## 4H-SiC (P63mc), P on Si's site next to a vacancy of Si, on the hexagonal site of Si and the quasi-cubic site of Si, net spin 3 μB at charge 0 and 2 μB at charge -1, in a metastable form at charge -1
DD-r²SCAN results
remark: the spin is unsure
trap level Et − Ev (0/−1): 2.01 eV
trap depth Ec − Et (0/−1): 1.49 eV

## HfZrO4 (Cmmm), interstitial Pd
DD-RSH-CAM results
remark: a lower state may be missing; less sure for a partly filled d or f shell; this method missed its lab check
trap level Et − Ev (+1/0): 3.88 eV
trap depth Ec − Et (+1/0): 2.64 eV
trap level Et − Ev (0/−2): 5.62 eV
trap depth Ec − Et (0/−2): 0.90 eV